First-principles data

Q: What does hybrid DFT (HSE06) give for Na2ZnMnCl6 (R3) (on the lattice of Na2CdMnCl6)?
A: The net magnetic moment μ is 0.50 μ_B/atom.

Task: estimate the DFT (LDA) result for AlInGa2PSb3 (P1) (P1 order with 83% unlike pairs).
Answer: energy relative to the ordered Pm structure -4.311 meV per atom

Q: What does DFT (r2SCAN) give for SrSn2NiF8 (P2/m)?
A: The net magnetic moment μ is 0.17 μ_B/atom.

Q: What does DFT (r2SCAN) give for AgCu2O4 (Imma)?
A: The unit-cell edge length b is 10.12 Å, the c-axis length is 5.856 Å, the ρ_calc is 5.601 g/cm³, the mean nearest-neighbour (NN) spacing is 1.881 Å, the shortest Cu–X distance (X in the first shell) is 1.855 Å and the maximum first-shell bond length around copper is 1.858 Å.